Computed values

## AuFeGa2Rh4 (P4/mmm, tetragonal)
HSE06 results
remark: doubtful: it relaxed to a cell whose proportions differ from the given one's by over 8%
density of states within about 0.4 eV of the Fermi level: 0.284 states/eV per atom
spin polarisation near the Fermi level: -38.95 %
largest spin moment on one atom: 3.690 μB

## Sr2Au5Al5 (Pmmm), Cu substituting for Au (next to 6 Al), 1 in 10
HSE06 results
density of states within about 0.4 eV of the Fermi level: 0.309 states/eV per atom

## Ca4HfNb3N8 (R-3m), O substituting for N (next to 3 Ca and 3 Nb), 6.25% O
vdW-DF3-opt1 results
density of states within about 0.4 eV of the Fermi level: 0.317 states/eV per atom

## BiGeLa4Te2 (P2/m, monoclinic), In dopant on a Bi site, 1 in 4
PBEsol results
density of states within about 0.4 eV of the Fermi level: 0.403 states/eV per atom

## AlPtRuTi (P4mm, tetragonal), Sc dopant on a Ti site, 1 in 8
PBEsol results
density of states within about 0.4 eV of the Fermi level: 0.509 states/eV per atom

## BiGeTe3 (P-1, triclinic), neutral F in an interstitial position, 30-atom cell
SOGGA results
density of states within about 0.4 eV of the Fermi level: 0.447 states/eV per atom

## Co8Fe3NiPd (Cm, monoclinic)
PBEsol results
density of states within about 0.4 eV of the Fermi level: 1.071 states/eV per atom
spin polarisation near the Fermi level: -50.17 %
largest spin moment on one atom: 2.652 μB
energy of mixing from Fe3Co8Ni2 and Fe3Co8Pd2 in the C2/m structure: 2.547 meV/atom

## Au5Zn4Ge (P4/mmm)
PBEsol results
density of states within about 0.4 eV of the Fermi level: 0.247 states/eV per atom

## MoPtRh (I4mm, tetragonal), neutral Pt vacancy defect, 27-atom cell
r²SCAN+SOC results
density of states within about 0.4 eV of the Fermi level: 0.784 states/eV per atom

## Au2Si2Y (I4/mmm, tetragonal), neutral interstitial Au, 25-atom cell
PBEsol results
density of states within about 0.4 eV of the Fermi level: 0.277 states/eV per atom

## D019 Ir3W, Y dopant on a W site, 25% Y
rVV10 results
density of states within about 0.4 eV of the Fermi level: 0.506 states/eV per atom

## Cu7LaO12 (Im-3, cubic), neutral O vacancy defect, 40-atom cell
PBEsol results
density of states within about 0.4 eV of the Fermi level: 0.481 states/eV per atom

## P4Pd2Sr (I4/mmm, tetragonal)
optB88-vdW results
density of states within about 0.4 eV of the Fermi level: 0.235 states/eV per atom

## NiGa5 (I4/mcm), Au substituting for Ni, 1 in 4
PBEsol results
remark: doubtful
density of states within about 0.4 eV of the Fermi level: 0.234 states/eV per atom

## B4Cr2VW3 (C2, monoclinic), neutral W vacancy defect (site 1 of 2), 30-atom cell
r2SCAN results
density of states within about 0.4 eV of the Fermi level: 0.424 states/eV per atom

## Ga3Y (Pm-3m, cubic), neutral Ga on the Y site, 32-atom cell
LDA results
remark: doubtful
density of states within about 0.4 eV of the Fermi level: 0.385 states/eV per atom

## Ge4Bi3InTe10 (Pm), neutral Te vacancy (site 5 of 10), 36-atom cell
HSE06 results
density of states within about 0.4 eV of the Fermi level: 0.190 states/eV per atom

## Ba2Ge2RhRu (P-4m2, tetragonal)
r2SCAN results
density of states within about 0.4 eV of the Fermi level: 0.529 states/eV per atom

## Ag4Au3Pt (P-1, triclinic)
GAM results
density of states within about 0.4 eV of the Fermi level: 0.319 states/eV per atom

## As3Ca2La4N2 (I4/mmm, tetragonal), neutral O in an interstitial position, 33-atom cell
r²SCAN+rVV10 results
density of states within about 0.4 eV of the Fermi level: 0.141 states/eV per atom

## Mg8SrZn4 (C2/m, monoclinic)
r²SCAN+SOC results
remark: doubtful
density of states within about 0.4 eV of the Fermi level: 0.361 states/eV per atom

## AuCo2Te4 (I4_1/amd, tetragonal)
PBEsol results
density of states within about 0.4 eV of the Fermi level: 0.418 states/eV per atom

## GaIr7 (Fm-3m, cubic), Al dopant on a Ga site, 1 in 4
LDA results
density of states within about 0.4 eV of the Fermi level: 0.814 states/eV per atom

## B5CGa6Nb12 (P-31m, trigonal)
BEEF-vdW results
density of states within about 0.4 eV of the Fermi level: 0.336 states/eV per atom